{"formula": "cubic InNi4Tm", "sg": "F-43m", "xc": "r2SCAN, quasi-harmonic to first order", "average linear CTE at room temperature (r2SCAN) [ppm/°C]": 11.9, "average linear thermal expansion coefficient from 300 to 1000 K calculated with r2SCAN [ppm/°C]": 12.6, "thermodynamic Gruneisen parameter γth at room temperature from the r2SCAN meta-GGA": 1.88, "αV BT (300 K, r²SCAN) [MPa/K]": 5.38}
{"formula": "rhombohedral Ho4Ba3O9", "sg": "R-3c", "xc": "r2SCAN, quasi-harmonic to first order", "average linear CTE at room temperature (r2SCAN) [ppm/°C]": 8.7, "average linear thermal expansion coefficient from 300 to 1000 K calculated with r2SCAN [ppm/°C]": 9.6, "thermodynamic Gruneisen parameter γth at room temperature from the r2SCAN meta-GGA": 1.43, "αV BT (300 K, r²SCAN) [MPa/K]": 3.03}